First-principles data

Compound & Space group & System & Theory & Remark & Result \\
\hline
α-quartz SiO2 & P3221 & C on O's site next to interstitial H, net spin 0 μB at charge +1 and 1 μB at charge 0 & HSE06 & - & (+1/0) thermodynamic transition level above the valence band edge 1.60 eV; (+1/0) thermodynamic transition level below the conduction band edge 6.22 eV \\
O on B's site beside an adatom of H in free-standing monolayer h-BN & - & - & HSE06 & such values missed their lab check & (-1/-2) thermodynamic transition level above the valence band edge 6.52 eV; absolute (-1/-2) transition level (vacuum level = 0) -0.04 eV \\
a vacancy of Sn in free-standing monolayer 1T-SnSe2 & - & - & r2SCAN+rVV10 + spin-orbit coupling & the same atoms are lower as another defect; such values missed their lab check & (+2/+1) thermodynamic transition level above the valence band edge 0.22 eV; (+2/+1) thermodynamic transition level below the conduction band edge 0.85 eV; absolute (+2/+1) transition level (vacuum level = 0) -6.07 eV; (+1/0) thermodynamic transition level above the valence band edge 0.10 eV; (+1/0) thermodynamic transition level below the conduction band edge 0.98 eV; absolute (+1/0) transition level (vacuum level = 0) -6.20 eV \\
monoclinic arsenic triselenide & P2₁/c & silicon at the selenium position (Si_Se), on the 4e site with 2 As neighbours at a mean 2.43 Å & HSE06 & a charge may not be stable & (+2/+1) thermodynamic transition level above the valence band edge 0.82 eV; (+2/+1) thermodynamic transition level below the conduction band edge 1.23 eV; (+1/0) thermodynamic transition level above the valence band edge 0.83 eV; (+1/0) thermodynamic transition level below the conduction band edge 1.23 eV; (0/-1) thermodynamic transition level above the valence band edge 1.23 eV; (0/-1) thermodynamic transition level below the conduction band edge 0.83 eV \\